Q: What does ωB97M-V//ωB97X-D3(BJ) give for F⁺ fragment ion production via e⁻ + BH2F → BH2 + F⁺ + 2e⁻ in the gas phase (remark: not checked against measurements)?
A: The thermochemical threshold energy at 0 K is 24.74 eV.

Task: estimate the r2SCAN-D4//ωB97X-D3(BJ) result for ion-pair production in the gas phase (e + SiH2I2 → SiHI2⁺ + H⁻ + e) (remark: not checked against measurements).
Answer: thermochemical threshold energy at 0 K 10.27 eV

Q: What does B2GP-PLYP-D3(BJ)//ωB97X-D3(BJ) give for the gas-phase ion-pair formation e⁻ + WF5(NEtMe) → WF4(NEtMe)⁺ + F⁻ + e⁻ (remark: not checked against measurements)?
A: The thermochemical threshold energy at 0 K is 8.74 eV.

Task: estimate the CCSD(T)//ωB97X-D3(BJ) result for the gas-phase dissociative electron attachment e⁻ + RuHCl3 → RuCl3 + H⁻ (remark: not checked against measurements; some of this molecule's thresholds have a large triples correction; a ground state's spin is unsure).
Answer: thermochemical threshold energy at 0 K 1.66 eV

Q: What does r2SCAN-D4//ωB97X-D3(BJ) give for the gas-phase ion-pair formation e⁻ + Se(tBu)Cl → Se(tBu)⁺ + Cl⁻ + e⁻ (remark: not checked against measurements)?
A: The thermochemical threshold energy at 0 K is 7.51 eV.

Q: What does ωB97M-V//ωB97X-D3(BJ) give for the gas-phase dissociative ionization e⁻ + Mo(SiMe3)F5 → Mo(SiMe3)F4 + F⁺ + 2 e⁻ (remark: not checked against measurements; the neutral has a lower form)?
A: The thermochemical threshold energy at 0 K is 21.06 eV.

Task: estimate the PBE0-D3(BJ)//ωB97X-D3(BJ) result for the gas-phase dissociative electron attachment e⁻ + Ca(OH)2 → Ca(OH)⁻ + OH (remark: not checked against measurements).
Answer: thermochemical threshold energy at 0 K 3.66 eV

Q: What does r2SCAN-D4//ωB97X-D3(BJ) give for dissociative electron attachment to gas-phase TiClBr yielding Br⁻ and TiCl (remark: not checked against measurements)?
A: The thermochemical threshold energy at 0 K is 1.04 eV.

Task: estimate the CCSD(T)//ωB97X-D3(BJ) result for ion-pair production in the gas phase (e + IrF3Cl → IrF2Cl⁺ + F⁻ + e) (remark: not checked against measurements; a ground state's spin is unsure).
Answer: thermochemical threshold energy at 0 K 10.52 eV

Task: estimate the r2SCAN-D4//ωB97X-D3(BJ) result for TiOF⁻ formation by electron attachment to gas-phase TiOF2 with loss of a neutral fluorine atom (remark: not checked against measurements; a ground state's spin is unsure).
Answer: thermochemical threshold energy at 0 K 4.99 eV

Task: estimate the PBE0-D3(BJ)//ωB97X-D3(BJ) result for the gas-phase dissociative ionization e⁻ + ZnMe(hfac) → Zn(hfac) + CH3⁺ + 2 e⁻ (hfac: hexafluoroacetylacetonato) (remark: not checked against measurements).
Answer: thermochemical threshold energy at 0 K 13.07 eV

Task: estimate the PBE0-D3(BJ)//ωB97X-D3(BJ) result for the gas-phase ion-pair formation e⁻ + nPrCHO → CH2CH2CHO⁺ (much stretched) + CH3⁻ + e⁻ (parent molecule: butanal) (remark: not checked against measurements; DFT may falsely share the charge between the ion's pieces).
Answer: thermochemical threshold energy at 0 K 11.99 eV